DFT results

With DFT (r2SCAN), we obtain for TlIn3F10 (space group Pmma) an electron density-of-states effective mass of 1.3 m_0, an effective conduction band density of states (300 K) of 3.5e+19 cm^-3, a spacing of the two lowest CBs of 1.08 eV, a mh of 6.2 m_0, a hole DOS effective mass of 9.8 m_0 and an effective valence band density of states (300 K) of 7.7e+20 cm^-3.

With DFT (r2SCAN), we obtain for hexagonal Au7P10I (space group #189) a number of electrons in occupied 5d states per Au atom of 9.6, a centroid of the occupied Au 5d PDOS (E_VBM = 0) of -3.88 eV, a number of electrons in occupied 3p states per P atom of 3.5, a number of electrons in occupied 5p states per I atom of 5.5 and a centroid of the occupied I 5p PDOS (E_VBM = 0) of -1.72 eV.